Simulation summary

CaAl2O4 [P21/m] by DFT-HSE06 => HSE06 bulk modulus 168 GPa, HSE06 shear modulus G 99 GPa, Young's modulus calculated with HSE06 248 GPa
Co14Pt [P42/mnm] by DFT-r2SCAN => mass density 9.95 g/cm^3, ΔE vs. competing phases 106 meV per atom, E_coh 4.72 eV/atom, total DOS at the Fermi energy 0.98 per eV per atom
ZrNbTe4 [C2/m] by r²SCAN+rVV10 => modulus of rigidity 23 GPa, E-modulus 55 GPa
Y2Sc2Ge2O [I4/mmm] by DFT-r2SCAN => cell volume per atom 19.8 Å³/atom